First-principles data

Formula; System; Theory; Remark; Result
surface reaction HCOOH* → HCO* + OH* on Rh(111) precovered with 1.9 (EtCp)/nm²; A = 1.57 nm²; r2SCAN+rVV10//rev-vdW-DF2; "the same calculation in rev-vdW-DF2 missed its lab check on clean surfaces' barriers; the slab's lower magnetic state isn't used"; "activation barrier from the adsorbed reactant 0.36 eV; reverse activation barrier from the separately adsorbed products 0.73 eV"
loss of one H atom from adsorbed CHC(O)CC(O)O to the Ir(100) surface, leaving CC(O)CC(O)O* and H*; -; r2SCAN+rVV10//rev-vdW-DF2; the same calculation in rev-vdW-DF2 missed its lab check; activation barrier from the adsorbed reactant 0.95 eV
reaction MoCp(CO)2(NO)* → MoCp(CO)2* + NO* on Mo(321) precovered with 10.8 O per nm²; A = 1.67 nm²; RPBE//rev-vdW-DF2; -; "activation barrier from the adsorbed reactant 0.80 eV; energy of the transition state relative to the gas-phase reactant 0.81 eV"